## Al in the Σ5 (001) twist grain boundary of FCC Ir, substitutional at the most compressed Ir site, one solute per 0.74 nm²
DFT-r2SCAN results
remark: this method missed its lab check
segregation energy relative to a substitutional site in bulk Ir (negative = favorable segregation): -0.01 eV